crystal & symmetry & case & method & average O–Ge bond length (2 bonds of the defect O, 64-site supercell, single k-point) [Å] \\
\hline
diamond-cubic Ge & Fd-3m & Sb_Ge-O_i associate, defect charge +1, point-group symmetry C1, measured lattice constants & RPBE & 1.803 \\